First-principles data

Formula; Space group; Case; Theory; Remark; Result
Al₇GaN₈; No. 8; substitutional Cd impurity at the Ga site, alloy with ordered site occupancies, growth conditions best suited to forming the defect, μ_Cd − μ_Cd(elemental) = 0 eV, μ_Ga − μ_Ga(elemental) = -0.27 eV; r2SCAN with HSE06 band edges + a polaron self-interaction correction; "not converged with the cell's size; not checked against measurements"; formation energy at the VBM for charge state 0 4.19 eV
cubic BAs; F-43m; C on As's site, charge -1; DFT (PBEsol); from a small supercell, whose images affect the defect strongly; direction-independent on-site spring constant k of carbon 19.0 eV/Å²
conversion of surface-bound Me-amd and CH₃OH into surface-bound HMe-amd and CH₃O on ruthenium (0001); -; HMe-amd: N,N'-dimethylacetamidine, Me-amd: N,N'-dimethylacetamidinate; RPBE//rev-vdW-DF2; not checked against measurements; reaction energy at infinite separation of the adsorbed species -0.03 eV
gaseous CHClI2; -; name: chlorodiiodomethane; ωB97M-V//ωB97X-D3(BJ); -; "cation relaxation energy (E_rearranged − E_neutral geometry) -0.33 eV; energy change on geometry relaxation after vertical electron attachment to the neutral (anion breaks into loosely associated fragments) -0.93 eV"
AlH(N(CH₃)₃) on Rh(111); -; -; optB88-vdW//rev-vdW-DF2; the same calculation in rev-vdW-DF2 missed its lab check; E_form using solid Al and CH₄, NH₃ and H₂ gases as references -0.65 eV
N_O in a-InGaZnO₄ (cooling rate 270 K/ps); -; O site originally coordinated by two Zn (2.00, 2.00 Å), In (2.09 Å) and Ga (2.26 Å), EF at the CBM, referenced to ½N₂ and ½O₂; r2SCAN meta-GGA; "a learned potential made the glass; not checked against measurements, and a related check on crystals missed; one site in one model"; defect formation energy E^f[X^q] for q = -1 4.11 eV
free pair of neutral nickel and tin atoms; -; lowest-lying state found, measured from the free-atom dissociation limit; scalar-relativistic ωB97M-V; not checked against measurements; "E_int at R = 0.7 Å 644.9 eV; E_int at R = 0.8 Å 395.0 eV; E_int at R = 0.9 Å 248.9 eV; E_int at R = 1 Å 157.9 eV; E_int at R = 1.1 Å 98.80 eV; E_int at R = 1.2 Å 61.69 eV"
O₃ on hydroxylated β-Ga₂O₃(010) carrying 5.8 on-top and 5.8 bridging OH groups per square nanometre; -; undissociated, 0.73 molecules/nm²; r2SCAN+rVV10; -; "shortest O-Ga bond length between adsorbate and surface 2.27 Å; largest Δr(O–O) upon adsorption 0.043 Å"
a-Al₂O₃/a-Si₃N₄ stack; -; "Al atom (bonded to 1 O at 1.72 Å and 3 N at 1.81 to 1.94 Å; 0.8 Å into the amorphous Si3N4 from the interface) in a stack"; HSE06 ΔSCF; "atoms' shifts narrowly missed their lab check; one small model of the interface; the frozen core made Al's shifts 12% off in test molecules; the band offset between the layers probably has the wrong sign"; Al 2p binding energy shift relative to the average inside the amorphous Al₂O₃ -1.72 eV
Si2Cl6 adsorbed on Si-terminated NbSi2(10-12) precovered with 3.9 CH3O per nm²; -; 1.53 nm² cell; RPBE//rev-vdW-DF2; "the same calculation in rev-vdW-DF2 missed its lab check on clean surfaces; the surface itself rearranges; the layer rearranges into a higher form than its reference, and a lower one may exist; an adsorbed state may be short-lived"; energy of adsorption (negative = exothermic) 0.89 eV
transition state of the gas-phase reaction Al(CH3CH(CH3)O)(CH3)2 + SiH3NHSiH3 → Al(N(SiH3)2)(CH3)2 + CH3CH(CH3)OH; -; "singlet path; second reactant: a molecular model of an imide bridge; surface modeled: silicon nitride"; ωB97X-D3(BJ); -; "distance between the Al and O atoms of the bond being broken 1.87 Å; Al-O Mayer bond order (breaking bond) 0.68; distance between the H and N atoms of the bond being broken 1.31 Å; H-N Mayer bond order (breaking bond) 0.41; r_Al–N (forming bond) 1.98 Å; Mayer bond order of the incipient Al···N bond 0.57"
reaction MgF₂(g) + e⁻ → MgF⁺(g) + F⁻(g) + e⁻; -; -; B2GP-PLYP-D3(BJ)//ωB97X-D3(BJ); not checked against measurements; thermodynamic threshold (T = 0 K) 10.47 eV